First-principles data

rhombohedral BaTiO3, neutral V_Ba, 35-atom supercell at -1.6% (0001) epitaxial strain by DFT (PBE) → mean outward shift of the defect site's first shell of neighbours 0.033 Å, largest shift of a host atom 0.095 Å
VWSi2C4 in P3m1, neutral Vac_Si (site 2 of 2), 32-atom simulation cell by DFT (PBE) → mean outward shift of the defect site's first shell of neighbours 0.230 Å, largest shift of a host atom 0.471 Å
NbWMoSi6 in Imm2, neutral V_Si (next to 2 Mo, 2 Nb, 5 Si and 1 W), 27-atom simulation cell by DFT (PBE) → mean outward shift of the defect site's first shell of neighbours -0.005 Å, largest shift of a host atom 0.106 Å
KLiMnO2 in C2/m, neutral V_O (5-fold site), 30-atom simulation cell by DFT-LDA → mean outward shift of the defect site's first shell of neighbours 0.032 Å, largest shift of a host atom 0.157 Å
SnSi4C3Ge2 in P3m1, neutral Ge-on-C antisite (site 2 of 3), 30-atom cell by DFT (PBEsol) → mean outward shift of the defect site's first shell of neighbours 0.332 Å, largest shift of a host atom 0.524 Å
InAl5P6 in P3m1, neutral Al vacancy (site 1 of 5), 48-atom cell by r2SCAN meta-GGA → mean outward shift of the defect site's first shell of neighbours 0.041 Å, largest shift of a host atom 0.347 Å
Y5Pb3 in P6_3/mcm, neutral V_Pb, 32-atom simulation cell by r2SCAN meta-GGA → mean outward shift of the defect site's first shell of neighbours -0.010 Å, largest shift of a host atom 0.111 Å
Mg3Li2Au in P-3m1, neutral Li_Mg (14-fold site), 36-atom simulation cell by DFT (PBEsol) → mean outward shift of the defect site's first shell of neighbours -0.029 Å, largest shift of a host atom 0.134 Å
MoVS2Se2 in P-6m2, neutral Mo_S, 24-atom simulation cell by rev-vdW-DF2 → mean outward shift of the defect site's first shell of neighbours -0.180 Å, largest shift of a host atom 0.304 Å
InGaN2 in P-4m2, neutral In vacancy, 32-atom cell by DFT (PBEsol) → mean outward shift of the defect site's first shell of neighbours 0.120 Å, largest shift of a host atom 0.142 Å
MoCrC2 in P6_3/mmc, neutral V_C, 32-atom simulation cell by DFT (PBEsol) → mean outward shift of the defect site's first shell of neighbours 0.045 Å, largest shift of a host atom 0.089 Å
AuBeSb in Cmc2_1, neutral V_Au, 24-atom simulation cell by DFT (PBEsol) → mean outward shift of the defect site's first shell of neighbours -0.145 Å, largest shift of a host atom 0.386 Å